Calculated properties

luzonite-type In$_{0.75}$Ga$_{0.25}$As [P$\bar{4}$3m, no. 215] by r2SCAN+rVV10 → formation energy -0.4 eV/atom
tetragonal Ga$_2$GeMgN$_4$ [P$\bar{4}$2m, no. 111] by r2SCAN → density 5.27 g/cm³, energy above competing phases 57 meV/atom
orthorhombic BCo$_6$Ge$_2$ [Amm2, no. 38] by r2SCAN → density 8.79 g/cm³, energy above competing phases 83 meV/atom, cohesive energy 4.70 eV/atom, states at Fermi level 0.58 per eV per atom
Cd2InO2(BO3) [Pbam], (101) surface by r2SCAN (remark: may be polar) → surface energy 1.1 J/m2
orthorhombic ordered W$_{0.5}$Mo$_{0.5}$As$_2$Te$_2$ [Pmma, no. 51] by r2SCAN → hole mass in the heaviest direction 2.13 mₑ, holes' distance to the next band at their edge 0.13 eV, holes' least distance to the next band, among the states near their edge 0.00 eV, distance from the holes' edge to the other spin's 0.00 eV
orthorhombic InS [Pbca, no. 61] by r2SCAN → electronic permittivity by r2SCAN 7.19
triclinic C$_{11}$InK$_{19}$N$_{22}$Sn [P1, no. 1] by r2SCAN+rVV10 → hole self-trapping energy 1.03 eV, depth of the self-trapped hole's level 2.18 eV
tetragonal MoO$_5$Th$_2$ [I4/m, no. 87] by r2SCAN, an upper bound → depth of the polar well 0.0 meV per atom, barrier to reversing the polarisation 0.0 meV per atom
orthorhombic CsGaIn$_5$Pt$_3$ [Pmmn, no. 59], (001) surface plane by r2SCAN+rVV10 → work function 1.8 eV
rhombohedral AsInMgTe [R3m, no. 160] by r2SCAN → computed least direct gap 0.66 eV, computed band gap with spin-orbit coupling 0.51 eV
monoclinic Hf$_2$O$_5$Sn [P2$_1$/c, no. 14] by HSE06 → volume 14 Å³/atom
cubic Ca$_3$Dy$_2$Ge$_3$O$_{12}$ [Ia$\bar{3}$d, no. 230] by r2SCAN → formation energy -2.9 eV/atom
monoclinic N$_{11}$Ta$_4$Zr$_4$ [C2/m, no. 12] by r2SCAN → density 8.62 g/cm³, energy above competing phases 34 meV/atom, cohesive energy 7.14 eV/atom, states at Fermi level 0.17 per eV per atom
tetragonal AlCuGaLiS$_4$ [I$\bar{4}$, no. 82], (101) surface plane by r2SCAN → surface energy 0.6 J/m2
Y14H3O14F11 [R3] by r2SCAN → volume 13 Å³/atom
tetragonal Ir$_4$Si$_9$ [I4/m, no. 87] by HSE06 → computed band gap 0.0 eV